Crystal; Space group; System; Method; Remark; Ionization potential (IP) [eV]; experimental value
(100) Mg2Ge3O8 surface; C2/m, No. 12; 9.7 Å slab; DFT (PBEsol); -; 5.53; -
Bi3SbTe6; Pm; sheet, 2 layers; PBEsol+D3; -; 5.11; -
AuBr; -; Te on the Br site in a sheet, Te doping level: 12.5%; HSE06 hybrid DFT; doubtful; 5.63; -
α-GaTe; -; nanosheet, number of layers: 2; HSE06@PBE; -; 5.26; GaTe (C2/m): ionisation energy = 4.95 eV
(010) NaNO2 surface; Imm2, No. 44; 13.5 Å slab; MS2; -; 6.59; -
Al2SeS; P-3m1, No. 164; nanosheet, 1 layer thick; PBEsol+D3; doubtful; 6.04; -
GeSiO4; C2221; (110) surface, 15.2 Å film; HSE06@PBE; -; 9.64; -
(11-20) Li4CdP2 surface; R-3m, No. 166; 8.7 Å slab; PBE+D3(BJ); -; 4.22; -
(110) fluorite CdF2 surface; -; 7.5 Å slab; optB86b-vdW; -; 7.50; CdF2 (Fm-3m): ionisation energy = 11.7 eV (photoemission threshold, UPS)
Sn3ZnO4; Pmm2, No. 25; nanosheet, number of layers: 2; DFT (PBEsol); doubtful; 4.73; -
(010) Ge2BiSbTe5 surface; Cm, No. 8; 12.3 Å slab; r2SCAN meta-GGA; -; 4.71; -
(11-20) ZnSiN2 surface; P3m1, No. 156; 9.1 Å slab; HSE06@PBE; -; 6.15; -
(10-10) WZ InP surface; -; 7.3 Å slab; PBE+D3(BJ); -; 5.17; InP (F-43m): ionisation energy = 5.7 eV (photoemission threshold)
(11-20) InAlN2 surface; P3m1, No. 156; 6.6 Å slab; DFT (PBEsol); -; 5.50; -
Ga2AlAsSb2; P3m1; (11-20) surface, 4.2 Å film; r2SCAN meta-GGA; -; 5.30; -
(010) TaNbAsP surface; Imm2, No. 44; 3.4 Å slab; DFT (PBE); -; 4.86; -